DFT results

| Compound | Symmetry | Case | Theory | Remark | Result | measured |
|---|---|---|---|---|---|---|
| LaN | P63/mmc | - | r2SCAN meta-GGA | - | E<sub>f</sub> -1.48 eV atom⁻¹ | LaN (NaCl type, Fm-3m): formation enthalpy -72 kcal/mol |
| Mn<sub>2</sub>Ir | P-1, #2 | - | r2SCAN meta-GGA | - | largest site-resolved magnetic moment 3.65 μB; net magnetization 0.00 T; magnitude of the spin polarization at the Fermi level 0.00 %; lowest energy among non-FM spin configurations, referenced to FM -282.8 meV per magnetic atom | - |
| Cu<sub>4</sub>ZrO<sub>4</sub> | P-1, #2 | - | r2SCAN meta-GGA | - | largest site-resolved magnetic moment 0.60 μB; net magnetization 0.00 T; magnitude of the spin polarization at the Fermi level 0.00 %; lowest energy among non-FM spin configurations, referenced to FM -34 meV per magnetic atom | - |
| AlVO<sub>3</sub> | C2/c, #15 | - | r2SCAN+U | - | largest site-resolved magnetic moment 1.55 μB; net magnetization 0.00 T; lowest energy among non-FM spin configurations, referenced to FM -30 meV per magnetic atom | - |
| NaFe<sub>4</sub>Sb<sub>12</sub> | Cm, #8 | - | r2SCAN meta-GGA | - | ρ<sub>calc</sub> 6.89 g/cm3; formation energy ΔE<sub>cp</sub> relative to the most competing phases 166 meV/atom; E<sub>coh</sub> 2.85 eV atom⁻¹; DOS(E<sub>F</sub>) 0.45 per eV per atom | - |
| Sc2HfNbSi2 | P-4m2 | - | r2SCAN meta-GGA | the magnetic order is undecided | largest site-resolved magnetic moment 0.08 μB; net magnetization 0.03 T; magnitude of the spin polarization at the Fermi level 20 %; lowest energy among non-FM spin configurations, referenced to FM 1 meV per magnetic atom | - |
| Cu<sub>2</sub>PtSi | Pmmn, #59 | compare: mixture | BEEF-vdW against the same mixture relaxed again | - | BEEF-vdW decomposition energy ΔE<sub>d</sub> (compound minus competing-phase mixture) 52 meV/atom | - |
| TiO<sub>2</sub>(CO<sub>2</sub>)<sub>2</sub> | P-1, #2 | - | r2SCAN+rVV10 | - | ρ<sub>calc</sub> 2.27 g/cm3; formation energy ΔE<sub>cp</sub> relative to the most competing phases 45 meV/atom; E<sub>coh</sub> 6.16 eV atom⁻¹ | - |
| NaScTe2 | P63/mmc | - | r2SCAN+rVV10 | - | E<sub>f</sub> -1.38 eV atom⁻¹ | - |
| ZnV<sub>7</sub>O<sub>12</sub> | P1, #1 | - | r2SCAN+U | - | ρ<sub>calc</sub> 5.18 g/cm3; formation energy ΔE<sub>cp</sub> relative to the most competing phases 78 meV/atom | - |
| SbO2 | P-1 | (010) surface | r2SCAN meta-GGA | perhaps lowered by a distortion | surface energy per unit area 0.62 J/m2 | - |
| Hg<sub>2</sub>OS | P-1, #2 | - | r2SCAN+rVV10 | - | E<sub>f</sub> -0.53 eV atom⁻¹ | - |
| Mn<sub>3</sub>SnC | Pm-3m, #221 | - | r2SCAN meta-GGA | - | ρ<sub>calc</sub> 7.17 g/cm3; E<sub>coh</sub> 4.21 eV atom⁻¹; DOS(E<sub>F</sub>) 0.767 per eV per atom | - |
| RbCdInBi<sub>2</sub> | P2<sub>1</sub>/m, #11 | - | r2SCAN+rVV10 | - | E<sub>f</sub> -0.28 eV atom⁻¹ | - |
| V<sub>2</sub>CuSn | C2/m, #12 | - | r2SCAN meta-GGA | - | largest site-resolved magnetic moment 1.87 μB; net magnetization 0.00 T; magnitude of the spin polarization at the Fermi level 0.00 % | - |
| LaMn<sub>3</sub>AlN<sub>4</sub> | I4<sub>1</sub>/a, #88 | - | r2SCAN meta-GGA | - | largest site-resolved magnetic moment 3.55 μB; net magnetization 0.00 T; lowest energy among non-FM spin configurations, referenced to FM -424 meV per magnetic atom | - |
| B<sub>2</sub>SeS<sub>2</sub> | I-42d, #122 | NM calculation | r2SCAN+rVV10 | - | calculated energy gap 3.41 eV | - |
| Mg<sub>6</sub>ReO<sub>8</sub> | Fm-3m, #225 | - | r2SCAN meta-GGA | - | magnetic moment per atom 0.00 Bohr magnetons per atom | - |
| TaNbGe2As6 | C2/m | - | r2SCAN+rVV10 | - | mean atomic volume 20.1 Å³/atom | - |
| CuAu2GeP2 | P-1 | - | r2SCAN+rVV10 | - | ρ<sub>calc</sub> 9.16 g/cm3; formation energy ΔE<sub>cp</sub> relative to the most competing phases 45 meV/atom; E<sub>coh</sub> 3.91 eV atom⁻¹; DOS(E<sub>F</sub>) 0.21 per eV per atom | - |
| BiHg<sub>3</sub>Se<sub>4</sub>Br | P6<sub>3</sub>mc, #186 | - | r2SCAN+rVV10 | - | ρ<sub>calc</sub> 7.88 g/cm3; formation energy ΔE<sub>cp</sub> relative to the most competing phases 34 meV/atom; E<sub>coh</sub> 2.24 eV atom⁻¹ | - |
| MnFe<sub>2</sub>O<sub>4</sub> | Imma, #74 | - | r2SCAN+U | - | E<sub>f</sub> -1.80 eV atom⁻¹ | MnFe2O4 (spinel, Fd-3m): formation enthalpy -292.8 kcal/mol (298 K, galvanic cell EMF) |
| NiAs-type CrSe(21-30) surface | - | - | r2SCAN+rVV10 | - | work function Φ 4.49 eV | - |
| SrTa<sub>3</sub>O<sub>4</sub> | Amm2, #38 | - | r2SCAN meta-GGA | - | E<sub>f</sub> -2.48 eV atom⁻¹ | - |